Computed values

With HSE, we obtain for Ra4HfO6 (space group R-3c) a theoretical smallest direct gap of 3.72 eV. Calculations on Zn₂SiO₄ phase III with HSE06 with spin-orbit coupling where it matters, at 300 K yield a conduction-band DOS effective mass from HSE06 of 0.39 m₀.